{"formula": "ZrO2 in the tetragonal P42/nmc phase with 6.25% tellurium substitution on the cation sublattice", "case": "σ = 0, single SQS configuration, Zr30Te2O64", "xc": "LDA", "remark": "not checked against measurements", "shortest pseudocubic lattice parameter [Å]": 5.048, "intermediate edge length of the pseudocubic cell [Å]": 5.050, "largest pseudocubic lattice parameter [Å]": 5.125}
{"formula": "Ba-substituted m-phase HfO2 (P21/c) with a Ba cation fraction of 3.12% and a compensating O-vacancy fraction of 1.56%", "case": "σ = 0, single SQS configuration, Hf31BaO63", "xc": "LDA", "remark": "not checked against measurements", "shortest pseudocubic lattice parameter [Å]": 5.049, "intermediate edge length of the pseudocubic cell [Å]": 5.168, "largest pseudocubic lattice parameter [Å]": 5.220}